First-principles data

otherwise hydrogen-saturated 2×1 silicon (001) surface, band of the symmetric B-H stretch of BH2 bonded to Ge and Si (one mode per cell) at the reacting site after the step B2H6(g) → BH3* + BH3(g) (at the two atoms of one dimer (bare Si and bare Ge)), 2.4 nm² per periodic cell by DFT (PBEsol) (remark: not checked against measurements; the product may have lower forms; rough, from few k-points) → IR intensity per cell summed over both in-plane directions 2.1 km/mol
(101) surface of α-cristobalite SiO2 with 4.9 Q³ silanols/nm², band of the C-C stretch of CH bonded to two C and Hf (mixed with the rock of CH3 bonded to N; skeletal bend at Hf bonded to five C, two N and O; the lower in wavenumber of 2 such; one mode per cell) at the reacting site before the step O-Hf(C5H5)(NMe2)2* → O-HfH(C5H5)(NMe2)* + MeN=CH2 (earlier: HfCp(NMe2)3 binds at O-H and loses NMe2 as HNMe2), 1.6 nm² per periodic cell by DFT (PBEsol) (remark: not checked against measurements) → integrated IR absorption intensity per cell, polarised along the surface normal 0.5 km/mol